Computed values

formula; system; functional; remark; result
Zn impurity at the Σ5 (310)[001] symmetric tilt grain boundary in face-centered cubic Rh; one solute atom per 0.91 nm²; DFT (r2SCAN); this method missed its lab check; minimum segregation energy over all sites, relative to a substitutional site in bulk Rh (negative if bound) -0.15 eV
P at the Rh/TiN coincidence phase boundary with (111) planes facing each other and Ti-terminated TiN; substituting on the most compressed Rh site, one solute atom per 1.00 nm², matched at 16:13 surface cells, rotated by 13.9°, TiN strained by -0.4% and -0.4%; DFT (r2SCAN); "not checked against measurements; an idealized interface, with no sites tried inside the TiN"; segregation energy ΔE_seg from a bulk Rh substitutional site (negative if bound) -0.16 eV